Simulation summary

Within rSCAN, a nanosheet of ordered HfTe0.5Se0.5S (+1.5% biaxial strain in its plane) is found to have an E_vac − E_VBM of 6.01 eV.
A nanosheet of MoSSe (+1% biaxial strain in its plane) was studied in PBE (remark: doubtful), where its E_vac − E_VBM equals 5.96 eV.
A nanosheet of tin disulfide was studied in HSEsol, where its E_vac − E_VBM equals 7.37 eV.
Within HSE06@PBE, a nanosheet of ordered HfSnTe0.5S1.5Se2 is found to have an E_vac − E_VBM of 6.28 eV.
A nanosheet of PtS6TiZr was studied in PBEsol, where its E_vac − E_VBM equals 6.17 eV.
A nanosheet of Pt3S5Se was studied in PBE (remark: doubtful), where its E_vac − E_VBM equals 6.34 eV.
Within SCAN, a nanosheet of BrINbO (+3% biaxial strain in its plane) is found to have an E_vac − E_VBM of 5.55 eV.
Within HSE06, a sheet of YInTe2Cl2 (+4.8% biaxial strain in its plane) (remark: doubtful) is found to have an E_vac − E_VBM of 6.47 eV.
Within PBE, a nanosheet of ordered PbSiS2Te0.5Se1.5 (remark: doubtful) is found to have an E_vac − E_VBM of 4.91 eV.
A nanosheet of PbSb2Te4 was studied in r2SCAN, where its E_vac − E_VBM equals 5.17 eV.
A nanosheet of hafnium disulfide (-1.5% biaxial strain in its plane) was studied in r2SCAN, where its E_vac − E_VBM equals 6.62 eV.
Within r2SCAN, a nanosheet of Pt2S6Sn is found to have an E_vac − E_VBM of 6.70 eV.
Within SCAN, a nanosheet of ordered In0.75Ga0.25Te0.5Se0.5 (-1% uniaxial strain in its plane, at right angles to a shortest lattice vector) (remark: doubtful) is found to have an E_vac − E_VBM of 5.84 eV.
Within HSE06, a nanosheet of tungsten disulfide (-0.5% uniaxial strain along a shortest lattice vector) is found to have an E_vac − E_VBM of 6.09 eV.
A sheet of GeBi2S2Te2 (+0.5% biaxial strain in its plane) was studied in RPBE (remark: doubtful), where its E_vac − E_VBM equals 5.22 eV.
A sheet of PtZrSnSe6 (on the lattice of HfZrSnSe6) was studied in LDA, where its E_vac − E_VBM equals 5.95 eV.